First-principles data

| Compound | Space group | Functional | Result |
|---|---|---|---|
| CoCu2S4Si | No. 31 | r²SCAN | mean net atomic charge of Cu from Bader analysis 0.55 e; mean net atomic charge of Co from Bader analysis 0.92 e; mean net atomic charge of Si from Bader analysis 2.61 e; mean net atomic charge of S from Bader analysis -1.16 e |
| Eu3Ga4Ge6 | C2/m | r²SCAN | mean net atomic charge of Eu from Bader analysis 1.30 e; mean net atomic charge of Ga from Bader analysis 0.09 e; mean net atomic charge of Ge from Bader analysis -0.71 e |
| hexagonal Y2O2S | P-3m1 | r²SCAN | mean net atomic charge of Y from Bader analysis 2.16 e; mean net atomic charge of O from Bader analysis -1.44 e; mean net atomic charge of S from Bader analysis -1.44 e |
| Au2CaGa2 | No. 139 | r²SCAN | mean net atomic charge of Ca from Bader analysis 1.47 e; mean net atomic charge of Au from Bader analysis -1.17 e; mean net atomic charge of Ga from Bader analysis 0.43 e |
| CaCoRuSi2 | No. 119 | r²SCAN | mean net atomic charge of Ca from Bader analysis 1.40 e; mean net atomic charge of Co from Bader analysis -0.42 e; mean net atomic charge of Ru from Bader analysis -1.34 e; mean net atomic charge of Si from Bader analysis 0.18 e |
| Al2AuTa | No. 123 | r²SCAN | mean net atomic charge of Ta from Bader analysis 0.01 e; mean net atomic charge of Au from Bader analysis -2.09 e; mean net atomic charge of Al from Bader analysis 1.04 e |
| GdPS | Pnma | r²SCAN | mean net atomic charge of Gd from Bader analysis 1.85 e; mean net atomic charge of P from Bader analysis -0.56 e; mean net atomic charge of S from Bader analysis -1.29 e |
| Ga2Np | No. 191 | r²SCAN | mean net atomic charge of Np from Bader analysis 1.35 e; mean net atomic charge of Ga from Bader analysis -0.68 e |
| NiSi3Zr3 | No. 12 | r²SCAN | mean net atomic charge of Zr from Bader analysis 1.41 e; mean net atomic charge of Ni from Bader analysis -0.87 e; mean net atomic charge of Si from Bader analysis -1.12 e |
| LaPt5Sb | No. 148 | r²SCAN | mean net atomic charge of La from Bader analysis 1.73 e; mean net atomic charge of Pt from Bader analysis -0.50 e; mean net atomic charge of Sb from Bader analysis 0.79 e |
| Fe2CrSi | Fm-3m | r²SCAN | mean net atomic charge of Fe from Bader analysis -0.41 e; mean net atomic charge of Cr from Bader analysis 0.80 e; mean net atomic charge of Si from Bader analysis 0.01 e |
| AsMn5 | No. 65 | r²SCAN | mean net atomic charge of Mn from Bader analysis 0.23 e; mean net atomic charge of As from Bader analysis -1.14 e |
| C8H12CuN4O6V2 | No. 14 | r²SCAN+rVV10 | mean net atomic charge of Cu from Bader analysis 1.19 e; mean net atomic charge of V from Bader analysis 2.24 e; mean net atomic charge of C from Bader analysis 0.54 e; mean net atomic charge of O from Bader analysis -1.01 e; mean net atomic charge of N from Bader analysis -1.32 e; mean net atomic charge of H from Bader analysis 0.11 e |
| Br2FU | No. 160 | r²SCAN+rVV10 | mean net atomic charge of U from Bader analysis 2.16 e; mean net atomic charge of Br from Bader analysis -0.67 e; mean net atomic charge of F from Bader analysis -0.82 e |
| Fe9Nb2Y | No. 166 | r²SCAN | mean net atomic charge of Y from Bader analysis 1.64 e; mean net atomic charge of Nb from Bader analysis 0.89 e; mean net atomic charge of Fe from Bader analysis -0.38 e |
| Ge3Ir2Ni | No. 167 | r²SCAN | mean net atomic charge of Ni from Bader analysis -0.02 e; mean net atomic charge of Ir from Bader analysis -0.73 e; mean net atomic charge of Ge from Bader analysis 0.50 e |
| Fe2MnRh | No. 119 | r²SCAN | mean net atomic charge of Mn from Bader analysis 0.59 e; mean net atomic charge of Fe from Bader analysis 0.20 e; mean net atomic charge of Rh from Bader analysis -0.99 e |
| GePt5Sc6 | No. 10 | r²SCAN | mean net atomic charge of Sc from Bader analysis 1.65 e; mean net atomic charge of Pt from Bader analysis -1.75 e; mean net atomic charge of Ge from Bader analysis -1.15 e |
| strontium cobalt tungstate | No. 12 | r²SCAN+U | mean net atomic charge of Sr from Bader analysis 1.64 e; mean net atomic charge of Co from Bader analysis 1.45 e; mean net atomic charge of W from Bader analysis 3.16 e; mean net atomic charge of O from Bader analysis -1.32 e |
| Mn2O7Si2 | No. 63 | r²SCAN+U | mean net atomic charge of Mn from Bader analysis 1.91 e; mean net atomic charge of Si from Bader analysis 3.32 e; mean net atomic charge of O from Bader analysis -1.49 e |
| hafnium tin carbide | No. 160 | r²SCAN | mean net atomic charge of Hf from Bader analysis 1.60 e; mean net atomic charge of Sn from Bader analysis -0.94 e; mean net atomic charge of C from Bader analysis -2.26 e |
| AcAmB12 | P4/mmm | r²SCAN | mean net atomic charge of Ac from Bader analysis 1.93 e; mean net atomic charge of Am from Bader analysis 1.52 e; mean net atomic charge of B from Bader analysis -0.29 e |
| Li2ZnF4 | C2/m | r²SCAN | mean net atomic charge of Li from Bader analysis 0.91 e; mean net atomic charge of Zn from Bader analysis 1.51 e; mean net atomic charge of F from Bader analysis -0.83 e |
| K3YSb2O6 | P-3m1 | r²SCAN | mean net atomic charge of K from Bader analysis 0.84 e; mean net atomic charge of Y from Bader analysis 2.28 e; mean net atomic charge of Sb from Bader analysis 1.73 e; mean net atomic charge of O from Bader analysis -1.37 e |